Task: estimate the r2SCAN+rVV10 result for K3AgCl2 (space group P-3m1, no. 164).
Answer: calculated band gap 1.4 eV